Computed values

ZrBa2Li2S5(010) surface [C2/m, No. 12], film thickness 8.0 Å / HISS+SOC / computed E_gap 3.43 eV
WTa4Se10 [Cm, No. 8] / r²SCAN+D3(BJ) / computed E_gap 0.00 eV
Zn3CaGe2 [C2/m, No. 12] / HSE06 hybrid DFT / computed E_gap 0.00 eV
TaPt2S3Se3 [Cm] / HSE06+D3(BJ) / computed E_gap 0.00 eV
BiFePb2O6(010) surface [C2/m, No. 12], film thickness 8.5 Å / HSE06 hybrid DFT (remark: not the ground state) / computed E_gap 1.78 eV
Sc4FeGa3 [P4/mmm], (110) surface, 6.8 Å film / HSE06 hybrid DFT / computed E_gap 0.00 eV
Cu2PdSc2, (110)-cut slab, ~12 Å thick, indexed on the ordered crystal's axes, outermost Cu replaced by Ni / HSE06 hybrid DFT / computed E_gap 0.00 eV
AlTa3, (010)-cut slab, ~10 Å thick, indexed on the ordered crystal's axes, outermost Al replaced by Ga / HSE12 / computed E_gap 0.00 eV